Computed values

TASK predicts that interstitial hydrogen near the Si₃N₄/Si(111) heterointerface (d = 0.3 Å into Si from interface 1, N-bonded (1) for q = +1, Si-bonded (1) for q = -1) (remark: one site in one model; one charge is only metastable; its depth differs with its charge; the same calculation in HSE06 missed its lab check) has a transition level above valence band of Si (+1/0) of 1.22 eV and a transition level above valence band of Si (+1/-1) of 1.21 eV.
HSE gives V_O near an interface of HfO₂/SiO₂/Si(001) (d = 2.8 Å on the amorphous HfO₂ side of interface 3 (second SiO₂/HfO₂ interface), coordinated by 4 Hf) (remark: one site in one model; one charge is only metastable; the defect moves or rebonds away from this site; a nearby site is lower; a lower state of another sort isn't counted; a lower structure may be missing; this method missed its lab check) a transition level above valence band of Si (+2/+1) of 1.15 eV, a transition level below conduction band of Si (+2/+1) of -0.02 eV, a transition level above valence band of amorphous HfO2 (+2/+1) of 4.37 eV, a transition level below conduction band of amorphous HfO2 (+2/+1) of 1.18 eV, a transition level above valence band of amorphous SiO2 (+2/+1) of 5.01 eV and a transition level below conduction band of amorphous SiO2 (+2/+1) of 2.47 eV.
HSE predicts that a Si vacancy near the interface of Al2O3 on Si(001) (4.6 Å into the Si from interface 2, the lower (001) face of Si against Al2O3, at a site bonded to 4 Si) (remark: one site in one model; a nearby site is lower; a lower state of another sort isn't counted; this method missed its lab check) has a transition level above valence band of Si (0/-1) of 0.79 eV, a transition level below conduction band of Si (0/-1) of 0.34 eV, a transition level above valence band of amorphous Al2O3 (0/-1) of 4.20 eV and a transition level below conduction band of amorphous Al2O3 (0/-1) of 1.23 eV.
r²SCAN gives As on the dangling-bond Si site of N_2O≡Si•, near the Si₂N₂O-on-Si(001) interface (within non-crystalline Si₂N₂O, 3.4 Å from interface no. 2) (remark: one site in one model; one charge is only metastable; the same calculation in HSE06 missed its lab check) a transition level above valence band of Si (0/-1) of 1.76 eV.
r²SCAN predicts that a Si dangling bond (backed by three Si) with B in place of the Si near the interface of nitrided SiO2 on Si(001) (1.4 Å into the Si from interface 1) (remark: one site in one model; the same calculation in HSE06 missed its lab check) has a transition level above valence band of Si (0/-1) of 0.63 eV.
r²SCAN predicts that interstitial H near the interface of Si4O5N2 on Si(001) (0.0 Å into the amorphous Si4O5N2 from interface 1, bonded to 1 Si at charge +1, bonded to 1 Si at charge -1) (remark: one site in one model; includes a wider rearrangement of the stack; its rebonding leaves an atom further out short of a bond; the same calculation in HSE06 missed its lab check) has a transition level above valence band of Si (+1/0) of 0.10 eV.
HSE gives interstitial O near the interfaces of the Hf₀.₅Zr₀.₅O₂/SiO₂ stack on Si(001) (depth 0.1 Å into Si measured from interface 4, the lower Si(001) face facing SiO₂, 2 Si bonding partners at charge 0, 2 Si at charge -2) (remark: one site in one model; one charge is only metastable; the defect moves or rebonds away from this site; not converged with the cell's size; this method missed its lab check) a transition level above valence band of Si (0/-1) of 2.14 eV, a transition level below conduction band of Si (0/-1) of -1.02 eV, a transition level above valence band of amorphous Hf0.5Zr0.5O2 (0/-1) of 5.43 eV, a transition level below conduction band of amorphous Hf0.5Zr0.5O2 (0/-1) of -0.12 eV, a transition level above valence band of amorphous SiO2 (0/-1) of 5.96 eV and a transition level below conduction band of amorphous SiO2 (0/-1) of 1.51 eV.
HISS predicts that N replacing Si near the interface of HfO₂ on Si(001) (1.8 Å inside the Si from interface 1, where its top (001) surface meets HfO₂) (remark: one site in one model; a metastable level in HSE06; includes a wider rearrangement of the stack; its rebonding leaves an atom further out short of a bond; the same calculation in HSE06 missed its lab check) has a transition level above valence band of Si (-2/-3) of 0.98 eV.
r²SCAN gives V_O near an interface of Al₂O₃/SiO₂/Si(001) (0.9 Å inside the a-SiO₂ layer, measured from interface 4 at the lower Si (001) face, site with 2 Si neighbours) (remark: one site in one model; one charge is only metastable; includes a wider rearrangement of the stack; the same calculation in HSE06 missed its lab check) a transition level above valence band of Si (+2/0) of -1.07 eV.
HSE gives a Si vacancy near the interface of ZrO2/SiO2 on Si(001) (1.7 Å into the Si from interface 1, the upper (001) face of Si against SiO2, at a site bonded to 4 Si) (remark: one site in one model; one charge is only metastable; a nearby site is lower; a lower state of another sort isn't counted; the defect moves or rebonds away from this site; includes a wider rearrangement of the stack; this method missed its lab check) a transition level above valence band of Si (+2/+1) of -0.03 eV, a transition level below conduction band of Si (+2/+1) of 1.15 eV, a transition level above valence band of amorphous SiO2 (+2/+1) of 3.94 eV, a transition level below conduction band of amorphous SiO2 (+2/+1) of 3.53 eV, a transition level above valence band of amorphous ZrO2 (+2/+1) of 3.07 eV and a transition level below conduction band of amorphous ZrO2 (+2/+1) of 1.99 eV.